optB88-vdW//r2SCAN+rVV10 predicts that the reaction Ru(EtCp)2 → Ru(EtCp)* + EtCp* (Ru(EtCp)2 = bis(ethylcyclopentadienyl)ruthenium) at a full inhibitor layer of 1,2-ethanedithiol (bound by ethanedithiol → C2H5S2* + ½ H2; 6.1 per nm²) on clean copper (111) surface (1.48 nm² cell) (remark: not checked against measurements; a surface atom is drawn up, over an unknown barrier; from a constrained structure, not a true saddle) has an energy of the transition state with respect to the separated reactants of 1.84 eV and a barrier height measured from the adsorbed state of 2.72 eV.

r2SCAN+rVV10 gives the reaction N-H* + Hf(NMe2)4 → N-Hf(NMe2)3* + HNMe2 (Hf(NMe2)4 = tetrakis(dimethylamido)hafnium) at a full inhibitor layer of octylphosphonic acid (bound by OctPO3H2 + NH2* → PC8H18O3* + NH3; 4.3 per nm²) on a-Si₃N₄ surface bearing 4.3 NH₂ groups and 4.3 NH groups per nm² (1.16 nm² cell) (remark: not checked against measurements; from a constrained structure, not a true saddle; its edge-sharing tetrahedra may be unusually reactive; one patch of a glass that a learned potential made; other bonds change too; the slab has a lower form) an energy of the transition state with respect to the separated reactants of 11.70 eV, a barrier height measured from the adsorbed state of 12.32 eV and a ΔETS, inhibited minus uninhibited surface, each at its best site of 12.61 eV.

optB88-vdW//r2SCAN+rVV10 gives the reaction Ru(chd)(CO)3 → C9H7O3Ru* + H* (by C-H scission, on the surface's metal atoms; Ru(chd)(CO)3 = tricarbonyl(1,3-cyclohexadiene)ruthenium) at a full inhibitor layer of ethanol (bound by EtOH → C2H5O* + ½ H2; 6.7 per nm²) on bare TiN(100) slab (1.78 nm² cell) (remark: not checked against measurements; from a constrained structure, not a true saddle) an energy of the transition state with respect to the separated reactants of 3.12 eV and a ΔETS, inhibited minus uninhibited surface, each at its best site of 3.28 eV.

rev-vdW-DF2//r2SCAN+rVV10 predicts that the reaction [C6H6N]* + HfCl4 → Cl* + [C6H6N]HfCl3* at a full inhibitor layer of aniline (bound by aniline → C6H6N* + ½ H2; 2.7 per nm²) on clean tungsten (110) surface (1.48 nm² cell) (remark: not checked against measurements; from a constrained structure, not a true saddle) has an energy of the transition state with respect to the separated reactants of -0.52 eV.

ωB97M-V//r2SCAN+rVV10 gives the reaction O-H* + ZrCp(NMe2)3 → O-Zr(C5H5)(NMe2)2* + HNMe2 (ZrCp(NMe2)3 = (cyclopentadienyl)tris(dimethylamido)zirconium) at a full inhibitor layer of (dimethylamino)trimethylsilane (bound by SiMe3(NMe2) + H* → SiC3H9* + C2H7N; 2.5 per nm²) on amorphous HfO₂ film surface with an areal OH density of 6.7/nm² (1.19 nm² cell) (remark: not checked against measurements; a surface atom is drawn up, over an unknown barrier; an unconfirmed saddle; one patch of a glass that a learned potential made) an energy of the transition state with respect to the separated reactants of 1.10 eV and a barrier height measured from the adsorbed state of 2.02 eV.

r2SCAN+rVV10 predicts that the reaction O-[C3H9Si]* + HfCl4 → O-HfCl3* + [C3H9Si]Cl at a full inhibitor layer of (dimethylamino)trimethylsilane (bound by SiMe3(NMe2) + H* → SiC3H9* + C2H7N; 2.5 per nm²), less one molecule per cell, on OH-terminated α-cristobalite SiO₂(101) (single silanols, 4.9 OH/nm²) (1.63 nm² cell) (remark: not checked against measurements) has an energy of the transition state with respect to the separated reactants of 0.97 eV, a barrier height measured from the adsorbed state of 2.10 eV, a reaction energy before product desorption, relative to the separated reactants of -0.78 eV and a reaction energy including product desorption, relative to the separated reactants of -0.17 eV.

rev-vdW-DF2//r2SCAN+rVV10 predicts that the reaction [C8H17S]* + RuO4 → [C8H17S]ORuO3* at a full inhibitor layer of 1-octanethiol (bound by OctSH → C8H17S* + ½ H2; 5.7 per nm²) on clean ruthenium (0001) surface (1.57 nm² cell) (remark: not checked against measurements; the top may be a constrained point on the way into the layer) has an energy of the transition state with respect to the separated reactants of 0.64 eV.

optB88-vdW//r2SCAN+rVV10 predicts that the reaction MoCl5 → MoCl4* + Cl* on Ge(100)-(2×1) with two H per dimer, one on each dimer atom (1.28 nm² cell) (remark: r2SCAN+rVV10 missed its lab check on barriers; a lower path may exist) has an energy of the transition state with respect to the separated reactants of 0.00 eV.